Calculated properties

HSE06 gives Ca7BeMn8Te8O48 (space group P3, No. 143) a calculated E_gap of 3.62 eV.

r2SCAN gives a He interstitial defect (He_i) in SrNi7Al8 (space group P4/mmm, No. 123) a difference in total cell magnetic moment (with minus without one interstitial He atom) of 0.00 Bohr magnetons.

r2SCAN+rVV10 gives MgNiCu2Sb2 (space group I212121, No. 24) a total magnetic moment per atom of 0.00 μB/atom.

r2SCAN gives TaVAuC (space group P-3m1, No. 164) a mass density of 13.30 g/cm³, an E_coh of 6.37 eV/atom and a Fermi-level density of states of 0.471 per eV per atom.

r2SCAN+rVV10 gives KTaW2Te3 (space group P21/m, No. 11) a V/N of 27.1 Å3/atom.

r2SCAN+U+rVV10 gives Cs2Cu3O4 (space group R-3m) a shear modulus G of 17 GPa and a modulus of elasticity of 46 GPa.

r2SCAN predicts that Rh2FeIn (space group Fm-3m) has a maximum local magnetic moment of 3.49 Bohr magnetons, a Js of 0.88 T, an abs(P(EF)) of 62 % and a lowest energy among non-FM spin configurations, referenced to FM of 111 meV per magnetic atom.

r2SCAN+rVV10 predicts that the AuHg2(11-23) surface (space group P63/mmc, No. 194) (remark: perhaps lowered by a distortion) has a specific surface energy of 0.46 J m-2.

r2SCAN gives the (100) surface of MgZrAs2 (space group I41/amd) a vacuum work function of 4.71 eV.

r2SCAN+rVV10 gives BaLaHOF2 (space group P4mm, No. 99) a calculated E_gap of 2.90 eV.

r2SCAN predicts that Li2WO4(II) has a shear modulus G of 34 GPa and a modulus of elasticity of 90 GPa.

r2SCAN predicts that the (11-20) surface of TaPd24Cu2Zn10Al11 (space group P-3m1) has a r2SCAN-calculated energy of nondissociative adsorption of N2 of -0.98 eV.

r2SCAN predicts that the CuMoO4-III(010) surface has a specific surface energy of 0.37 J m-2.

r2SCAN gives GaAlN2 (space group P3m1) a V/N of 10.9 Å3/atom.

r2SCAN+U gives SrMnO4 (space group P21/c) (remark: the magnetic order is undecided) a maximum local magnetic moment of 0.85 Bohr magnetons, a Js of 0.14 T and a lowest energy among non-FM spin configurations, referenced to FM of 1 meV per magnetic atom.

HSE06 gives Cu2SiSe3 (space group Cc, No. 9) a calculated E_gap of 1.50 eV.